First-principles data

compound  symmetry  system  theory  remark  result
LuNiGa4  Cmcm  element: Ni  r2SCAN, harmonic  -  lowest optical phonon frequency ω_opt(Γ) in r2SCAN (< 0 if imaginary) 58 cm⁻¹; r2SCAN maximum zone-center phonon frequency without the nonanalytic correction 281 cm⁻¹; ω_min at cell-doubling q-points (r2SCAN, negative if imaginary) 38 cm⁻¹; largest-magnitude imaginary frequency in the r2SCAN phonon spectrum (shown as negative, 0 if none) 0 cm⁻¹; highest lattice vibrational frequency from the r2SCAN meta-GGA 281 cm⁻¹; ⟨ω_ph⟩ (r2SCAN) 146 cm⁻¹
Na2PtH2  I4/mmm  -  PBEsol  -  atomic volume 14 Å^3/atom
BaGa2As2  P2_1/c  -  r2SCAN  -  enthalpy of formation -0.8 eV/atom
Na2PtH4  I4/mmm  -  r2SCAN+rVV10  -  volumetric mass density 4.63 g cm⁻³; E_coh per atom 2.96 eV/atom
CsBi2ClF6  Imm2  -  DD-RSH-CAM with spin-orbit coupling  -  calculated excess of the smallest direct bandgap over the fundamental bandgap at the DD-RSH-CAM level 0.20 eV
SrNdCrO4  I4mm  -  r2SCAN+U  -  min ω_opt(Γ) over both magnetic orders 101 cm⁻¹; zone-center phonon frequency shift due to spin-phonon coupling 34 cm⁻¹
NaSbTe2  R-3m  temperature: 300, carriers: holes, doping: 19  strained cells' stresses (r2SCAN+rVV10)  -  longitudinal elastic constant supplied to AMSET 60 GPa
CaN2  I4/mmm  -  r2SCAN+rVV10  -  volumetric mass density 2.96 g cm⁻³; energy above the convex hull of competing phases -101 meV atom⁻¹; E_coh per atom 4.66 eV/atom; density of states at the Fermi energy 0.11 per eV per atom
RbNa3HF3  Pm-3m  -  r2SCAN+rVV10  -  volumetric mass density 2.72 g cm⁻³; energy above the convex hull of competing phases 160 meV atom⁻¹; E_coh per atom 3.30 eV/atom
Bi8GaB23S48  P1  -  r2SCAN+rVV10  without LO-TO splitting  ω_max(Γ) 984 cm⁻¹
O3-NaTiO2  R-3m  -  r2SCAN  -  enthalpy of formation -2.7 eV/atom
Ti2AlB2  Cmmm  -  r2SCAN  -  calculated band gap E_g 0.0 eV
CsBi(IO3)4  Cc  -  r2SCAN+rVV10  -  magnetic moment per atom 0.0 Bohr magnetons per atom
grumiplucite (Bi2HgS4)  -  -  r2SCAN, of the electrons alone, at long wavelengths  -  Δn 0.286; real part of the refractive index 3.166
Mg2B24C  P-4n2  -  r2SCAN  -  volumetric mass density 2.62 g cm⁻³; energy above the convex hull of competing phases -29 meV atom⁻¹; E_coh per atom 6.07 eV/atom
Ca2TiO4  Pbca  -  DD-r2SCANH  -  calculated band gap E_g 4.7 eV
BaHfSe3  Pnma  -  derived from perturbation theory for the dielectric response (r2SCAN)  -  maximum refractive index n over all polarization directions 3.04; max. principal BEC of Hf 7.66 e
Cs2RbAu3P2  R-3m  -  r2SCAN+rVV10  -  lowest zone-center optical phonon frequency 37 cm⁻¹; highest phonon frequency at Γ with the non-analytical term correction 325 cm⁻¹
Zn2(Se2O4)(SeO3)  Cm  gap: G0W0  the Bethe-Salpeter equation (on r2SCAN's bands)  -  BSE binding energy of the lowest singlet exciton 1.227 eV; E(first bright exciton) − E(S_1) 250 meV; E(first non-dark singlet) − E(S_1) 121 meV; exciton singlet–triplet splitting 1676.7 meV
ZrPtGa  P-62m  -  r2SCAN  -  enthalpy of formation -1.1 eV/atom
Nb4CuBe  P4/mcc  -  a learned potential, on a structure that the potential relaxed and DFT didn't  -  volume after relaxation with a machine-learning interatomic potential instead of DFT 15.29 Å^3/atom; MLIP formation energy (MLIP-relaxed structure, no DFT relaxation) -0.013 eV/atom; MLIP energy above competing phases (MLIP-relaxed structure, no DFT relaxation) 48 meV atom⁻¹
BaGa2Ge2  I4/mmm  -  PBEsol  -  logarithmic average phonon frequency ω_log 6.6 meV; defect-free London length λ_L 52 nm; ξ_0 (clean limit) 101 nm; superconducting gap anisotropy on the Fermi surface 37 %; twice the first moment of the Eliashberg function α²F(ω) 131 meV²
KAsF6  R-3  -  r2SCAN+rVV10  -  calculated band gap E_g 6.6 eV
KMg4(BO3)3  P2/c  -  r2SCAN  -  static dielectric constant ε_0 5